Simulation summary

Formula, Space group, System, Method, Remark, Result
*SiF4 → *SiF3 + *F on the Co/Si-terminated CoSi(100) facet, -, -, harmonic transition-state theory on rev-vdW-DF2, this method missed its lab check on barriers; DFT didn't follow the whole path, "log10 kf(200 °C) in s⁻¹ 3.0; log10 kf(300 °C) in s⁻¹ 4.5; log10 kf(400 °C) in s⁻¹ 5.6; lg(k_rev/s⁻¹) at 300 °C, site-normalised, unit coverages -0.7; log10 of the fraction of gas-phase collisions with the surface that lead to reaction at 300 °C -8.6"
chd ligand loss on Ru(10-11) (RuO(chd)* → RuO* + chd*), -, "chd: 1,3-cyclohexadiene", rev-vdW-DF2, "this method missed its lab check; the path may rise further; only an estimate, as no saddle converged", forward activation barrier from the adsorbed reactant 1.04 eV
"a C dangling bond (backed by three Si, a C adatom over a second-layer C) with N in place of the C near the interface of SiO2 on the polar faces of 4H-SiC", -, "0.4 Å into the amorphous SiO2 from interface 1, the Si face, (0001), of 4H-SiC against SiO2", HISS, one site in one model; shallow levels aren't counted; includes a wider rearrangement of the stack, stable charge state q at EF = EV (4H-SiC) 2 e; defect charge state with the Fermi level at the conduction band edge of 4H-SiC -1 e
low-cristobalite SiO2(101) surface with 4.9 F per 100 Å², -, "etch step (*O)SiF3 + HF(g) + NH3(g) → *OH + NH3(g) + SiF4(g) (HF breaking the last Si-O back bond, with NH3 as the proton's relay; once the site has reacted with 2 HF), cell area 1.63 nm²", HSE06-D3(BJ)//r²SCAN+rVV10, -, "computed initial thin-slab band gap including surface states 8.10 eV; pre-reaction highest occupied energy level of the slab with respect to vacuum -10.12 eV; lowest unoccupied orbital energy of the initial slab on the absolute vacuum scale -2.02 eV; computed electronic band gap of the thin slab model at the end of the step, including surface states, with any evolved gas removed 8.15 eV; highest occupied energy level of the slab relative to vacuum after the reaction step and removal of any gaseous product -10.15 eV; lowest unoccupied eigenvalue of the reacted slab, referenced to the vacuum level, with no gas-phase products present -1.99 eV"
gas-phase reaction SiMe3(NC4H8) + H2O → SiMe3(OH) + pyrrolidine, -, NC4H8: pyrrolidino, ωB97M(2)//PBE0-D3(BJ), not checked against measurements, enthalpy of reaction at 298 K -37.2 kJ mol⁻¹
fluorinated bixbyite In2O3(111) with 3.4 F/nm², -, "reaction In* + 3 F* + PMe3(g) → In vacancy + InF3(PMe3)(g) at a top In atom (originally bonded to 3 O and 3 F), 1.78 nm² supercell", HSE06-D3(BJ)//r²SCAN+rVV10, not checked against measurements, net reaction energy per atom removed 4.45 eV
amorphous indium gallium zinc oxide with an atomic ratio of In:Ga:Zn = 2:1:2, -, "O atom (bonded to 4 In and 1 Zn; 3.76 Å from the defect) at an O vacancy holding one H (charge -1; as H on metal; the missing O was bonded to 2 Ga and 1 Zn; nearest metals Zn at 1.7 Å, Ga at 1.8 Å, Ga at 2.6 Å, Zn at 2.9 Å and In at 3.2 Å)", HSE06 on r²SCAN geometries, "such values missed their lab check; a learned potential made the glass; it may ionize in a larger cell; metals trap two of the electrons, and in HSE06 such forms are almost never as stable as charge +1; includes a lasting rearrangement of the glass", ¹⁷O quadrupole coupling constant (C_Q) 1.59 MHz
Li, No. 229, cell and coordinates from the r²SCAN meta-GGA, DFT (r2SCAN), -, ballistic conductance per unit area across the (001) plane 0.775 ×10¹⁵ S/m²; ballistic conductance per unit area across the (110) plane 0.769 ×10¹⁵ S/m²; ballistic conductance per unit area across the (111) plane 0.792 ×10¹⁵ S/m²